{"formula": "cubic SrTiO₃", "case": "C_O center, 1 in 24", "xc": "DFT-r2SCAN", "net spin moment of the cell [μB]": 2}